Computed values

Mn3O4 (I41/amd) by derived from the RPA on the spins' coupling (on r2SCAN+U's orbitals) -> absolute RPA energy difference between the ferromagnetic state and the lowest-energy competing magnetic order 58 meV per magnetic atom
alpha-PbO2-type manganese difluoride by derived from the RPA on the spins' coupling (on r2SCAN+U's orbitals) -> absolute RPA energy difference between the ferromagnetic state and the lowest-energy competing magnetic order 17 meV per magnetic atom
Mn7F16 (R-3, #148) by derived from the RPA on the spins' coupling (on r2SCAN+U's orbitals) -> absolute RPA energy difference between the ferromagnetic state and the lowest-energy competing magnetic order 5.5 meV per magnetic atom
wolframite nickel(II) tungstate by derived from the RPA on the spins' coupling (on r2SCAN+U's orbitals) -> absolute RPA energy difference between the ferromagnetic state and the lowest-energy competing magnetic order 7.3 meV per magnetic atom
SrNi2As2O8 (R-3, #148) by derived from the RPA on the spins' coupling (on r2SCAN+U's orbitals) (remark: too small to rank the orders) -> absolute RPA energy difference between the ferromagnetic state and the lowest-energy competing magnetic order 3.3 meV per magnetic atom
Mg3FeO4 (Pm-3m) by derived from the RPA on the spins' coupling (on r2SCAN+U's orbitals) -> absolute RPA energy difference between the ferromagnetic state and the lowest-energy competing magnetic order 75 meV per magnetic atom
Fe2CaSi4O12 (C2, #5) by derived from the RPA on the spins' coupling (on r2SCAN+U's orbitals) -> absolute RPA energy difference between the ferromagnetic state and the lowest-energy competing magnetic order 5.3 meV per magnetic atom